TbErAg2Se4 (Cmm2, orthorhombic), V_{Er} defect, Δμ at the growth limit of lowest defect ΔHf / r2SCAN with HSE06 band edges (remark: further charges may be stable) / formation energy in the -2 charge state with the Fermi level at the valence band maximum: 2.73 eV / formation energy in the -3 charge state with the Fermi level at the valence band maximum: 2.90 eV